First-principles data

[DFT-LDA] monoclinic HfZr2TaSe8 (space group C2/m, #12), P substitutional on Se (site 4 of 4), 1/16 substitution (remark: doubtful: it includes the strain energy of another functional's geometry): substitution energy = 1.59 eV
[GGA-PBEsol] Pb5CdS6 (space group P-3m1), Ga substituting for Cd, 1 in 4 (remark: doubtful: the moment doesn't fit the electron count, so bands are partly filled on this k-mesh): theoretical ε(lowest unoccupied) − ε(highest occupied) = 0.000 eV
[PBEsol+DMFT] tetragonal WPt6Ni (space group P4/mmm, #123), neutral missing W atom, periodic cell with 32 atoms: largest paramagnetic-state d-shell local moment at long times = 0.664 μB, largest instantaneous d-electron local moment = 1.053 μB
[HISS] orthorhombic TaNbGe (space group Pnma, #62), In substitutional on Ge, 1/8 substitution: DOS near EF (about ±0.4 eV) = 0.268 states/eV per atom
[HSE] tetragonal Ti2NbAl5 (space group I4/mmm, #139), In substitutional on Al (next to 8 Al and 4 Nb), 1/25 substitution (remark: doubtful: it includes the strain energy of another functional's geometry): substitution energy = 0.90 eV
[PET-OMAD-S (machine-learned potential)] orthorhombic Sc2Ag2Al(110) surface (space group Cmmm, #65), film 12.6 angstroms in thickness: specific surface energy = 1.56 J/m^2
[DFT-LDA] monoclinic Ca3Pt4Ga2 (space group C2/m, #12) (remark: doubtful): DOS near EF (about ±0.2 eV) = 0.477 states/eV per atom
[GGA-PBEsol] Zr3Te, film, in (110) orientation,, thickness ≈ 10 Å, S substituted for the outermost Te: mean nearest-neighbour distance = 2.886 angstrom, geometric thickness (center to center of the outermost atoms) = 7.574 angstrom, nearest-neighbour distance from a substitution site to the rest of the slab = 2.771 angstrom
[PET-OMat-S+D3(BJ) (machine-learned potential)] rhombohedral BaVF6(11-20) surface (space group R-3, #148), film 3.7 angstroms in thickness: specific surface energy = 0.35 J/m^2
[r²SCAN] Zr2PdAl2 (space group P4/mbm): DOS near EF (about ±0.2 eV) = 0.394 states/eV per atom
[GGA-PBEsol] orthorhombic Cu2BSe3(100) surface (space group Cmc21, #36), film 11.0 angstroms in thickness: specific surface energy = 0.38 J/m^2
[HSE] cubic UGe3(111) surface (space group Pm-3m, #221), film 9.6 angstroms in thickness: theoretical energy gap = 0.00 eV; vs expt.: bulk UGe3 (Pm-3m): band gap = 0 eV (a metal, no gap)
[SevenNet-0 (machine-learned potential)] trigonal RbKGeF6 (space group P3m1, #156): Voigt–Reuss–Hill shear modulus = 8.04 GPa, E_VRH = 20.96 GPa, max. Γ phonon freq. (computed cell) = 544.7 cm^-1, energy of mixing ΔE_mix (reference states: K2GeF6 and Rb2GeF6, both in space group P-3m1) = 3.235 meV/atom, Poisson's ratio (Voigt–Reuss–Hill average) = 0.303, polycrystalline longitudinal sound velocity = 2.840 km s⁻¹
[HSE] Zr4VC2N3 (space group Imm2), neutral Zr vacancy (site 3 of 4), 30-atom cell: DOS near EF (about ±0.4 eV) = 0.207 states/eV per atom
[HSE] Ca4PBr5 (space group C2/m), (010) surface, 6.2 Å film: theoretical energy gap = 1.87 eV
[optPBE-vdW] Cs2PdH2 (space group I4/mmm), neutral Cs vacancy, 25-atom cell, from the pure elements (remark: doubtful: it includes the strain energy of another functional's geometry): E_form = 1.84 eV